First-principles data

We ran r²SCAN on AgAu6Ba2Bi (space group C2/m) and found that its unscreened plasma energy of free electrons is 3.21 eV, its least unscreened plasma energy over polarisations is 1.95 eV, its lowest plasmon is 8.71 eV, its plasmonic quality −ε1/ε2 at 633 nm is 0.39, its sunlight absorbed by an opaque piece is 42 % and its daylight through a 10 nm film is 29 %.

When Cu2F6Mg (space group Pnnm) is calculated with r²SCAN, the hole mass (along b) is 6.0 m_e and the hole mass (along a) is 11 m_e.